Calculated properties

When Al4PdNiFe2 [P4/mmm, #123] is calculated with r2SCAN+rVV10, the magnetic moment is 0.1 μ_B/atom.

We ran r2SCAN on RhInSrO4 [P-1, #2] and found that its magnetic moment is 0.0 μ_B/atom.

We ran r2SCAN on Co4ZrHfSi2 [P-6m2, #187] and found that its magnetic moment is 0.0 μ_B/atom.

We ran r2SCAN on NbNaTe2 [R-3m, #166] and found that its magnetic moment is 0.0 μ_B/atom.

We ran r2SCAN on SnK2Te3 [Cmce, #64] and found that its magnetic moment is 0.0 μ_B/atom.

We ran r2SCAN on SnIrCo2 [P3m1, #156] (remark: the magnetic order is undecided) and found that its magnetic moment is 1.0 μ_B/atom.

When ZnV2Si3 [C2, #5] is calculated with r2SCAN (remark: the magnetic order is undecided), the magnetic moment is 0.0 μ_B/atom.

We ran r2SCAN on AlIO3F2 [P63, #173] and found that its magnetic moment is 0.0 μ_B/atom.

We ran r2SCAN on ZrMg3O5 [P42/mmc, #131] and found that its magnetic moment is 0.0 μ_B/atom.

When MoLaO4 [P4/nmm, #129] is calculated with r2SCAN+U, the magnetic moment is 0.0 μ_B/atom.

We ran HSE06+D3 on Fe3(PO4)(OH)6·3H2O [R3m, #160] (remark: the magnetic order is undecided) and found that its magnetic moment is 0.2 μ_B/atom.

When HfScLaO5 [P21, #4] is calculated with r2SCAN, the magnetic moment is 0.0 μ_B/atom.

We ran r2SCAN+rVV10 on Ba4Ti3VB8O24 [R-3c, #167] (remark: the magnetic order is undecided) and found that its magnetic moment is 0.0 μ_B/atom.

We ran r2SCAN+rVV10 on Zr2Te5 [Cmcm] and found that its magnetic moment is 0.0 μ_B/atom.

When RuBa2O6 [Cm, #8] is calculated with r2SCAN, the magnetic moment is 0.3 μ_B/atom.

When GaV [P4/mmm, #123] is calculated with r2SCAN, the magnetic moment is 0.0 μ_B/atom.

We ran r2SCAN+U on Ni2SiO5 [P-6m2, #187] and found that its magnetic moment is 0.0 μ_B/atom.

When La4CuP4O [Cm] is calculated with r2SCAN+rVV10, the magnetic moment is 0.0 μ_B/atom.

When CaIn2Te4 [P4/nbm] is calculated with r2SCAN+rVV10, the magnetic moment is 0.0 μ_B/atom.

We ran HSE06 on infinite-layer CuCaO2 and found that its magnetic moment is 0.0 μ_B/atom.

When Bi6Sr4O19 [I23, #197] is calculated with r2SCAN+rVV10, the magnetic moment is 0.0 μ_B/atom.

We ran r2SCANh on TaNb2N5 [C2/m] and found that its magnetic moment is 0.0 μ_B/atom.

When CrTmGe [Imma, #74] is calculated with r2SCAN (remark: 4f moments left out), the magnetic moment is 0.0 μ_B/atom.

When Zn3Mg5CaP6 [P31m, #157] is calculated with r2SCAN, the magnetic moment is 0.0 μ_B/atom.